Computed values

crystal	space group	system	method	remark	result	expt.
tetragonal InPb$_2$Sb	I$\bar{4}$2d, no. 122	-	r2SCAN+rVV10	-	volume per atom 38.4 Å3/atom	-
Zr3C2N	P-3m1	interstitial O	DFT-LDA	-	binding energy of a single interstitial O atom 0.71 eV; volume change on inserting one O atom 9.9 Å³; change in total magnetic moment of the cell on adding one O atom 0.00 μ_B	-
orthorhombic Bi$_5$Nb$_3$O$_{15}$(1 0 0) surface	Pnc2, no. 30	-	band alignment in G0W0 (on r2SCAN's bands)	from the mean of two faces 0.6 eV apart; the crystal distorts in a learned potential	G0W0 ionization potential of the most stable surface 6.04 eV; electron affinity χ at the G_0W_0 level 3.18 eV	-
Bi4V2O11	P21/c	-	G0W0@r2SCAN (with r2SCAN's spin-orbit coupling added)	-	computed minimum direct band gap (G0W0+SOC) 3.92 eV; computed minimum direct gap minus fundamental gap from G0W0 with spin-orbit coupling 0.02 eV	-
Pt2ZnAl	P4/mmm	(101) surface	r2SCAN meta-GGA	-	E$_{vac}$ − E$_F$ 4.88 eV	-
orthorhombic Ca$_4$Au$_3$Bi	Pmm2, no. 25	-	r2SCAN+rVV10	-	weighted surface energy of the Wulff shape 0.69 J m⁻²; flatness of the equilibrium crystal shape 1.086; equilibrium crystal shape (ECS) elongation 1.08; Wulff crystal sphericity 0.90; formation energy ΔE$_f$ for a 5 nm crystallite -0.669 eV per atom	-
orthorhombic Te$_2$SeO$_7$	Pmn2$_1$, no. 31	-	HSE06+D3	-	computed minimum direct band gap 4.74 eV; crystallographic density D$_x$ 4.94 g cm⁻³; ΔE vs. competing phases 26 meV atom⁻¹	density = 4.82 g/cm³ (directly measured density, not X-ray)
monoclinic Co$_{15}$SiB$_{16}$	Cm, no. 8	-	r2SCAN meta-GGA	-	elastic shear modulus 146 GPa; modulus of elasticity in tension 378 GPa	-
LuRh3B2	P6/mmm	-	r2SCAN meta-GGA	-	elastic shear modulus 116 GPa; modulus of elasticity in tension 297 GPa	-
tetragonal Mn$_4$OF$_6$	P4$_2$/nmc, no. 137	-	r2SCAN+U	-	heat of formation -2.77 eV per atom	-
hexagonal Zr$_6$PtBi$_2$(21$\bar{3}$0) surface	P$\bar{6}$2m, no. 189	-	r2SCAN meta-GGA	-	surface energy σ 1.50 J m⁻²	-
LuZnFeO4	R3m	-	HSE06 (on a learned potential's structures, which DFT didn't relax again where its forces were small, with any size correction from that potential's own relaxations, and in HSE06's lattice)	here with no correction for the supercell's size	activation energy for oxygen migration in all three dimensions by the vacancy mechanism, calculated with HSE06 2.37 eV	-
Ti2PbC	P63/mmc	-	r2SCAN meta-GGA	-	K$_0$ 129 GPa	-
barium tungsten oxide-II	-	-	r2SCAN+rVV10	-	equilibrium crystal shape (ECS) elongation 1.09; flatness of the equilibrium crystal shape 1.21; largest {hkl} Wulff area fraction 24 %; weighted surface energy of the Wulff shape 0.74 J m⁻²; formation energy ΔE$_f$ for a 5 nm crystallite -2.800 eV per atom; Wulff crystal sphericity 0.912	-
monoclinic Cu$_2$ZnGeTeS$_3$	Cm, no. 8	niobium replacing copper (NbCu)	r2SCAN, against HSE06's band edges	-	donor energy level below the bottom of the conduction band 0.35 eV; acceptor level above the VBM 0.78 eV; depth of the defect's deepest level from the nearer band edge 0.51 eV; defect luminescence band maximum 0.47 eV; defect capture barrier E$_b$ (classical) 0.40 eV	-
orthorhombic SrAg$_2$In$_5$	Immm, no. 71	-	r2SCAN meta-GGA	-	heat of formation -0.27 eV per atom	-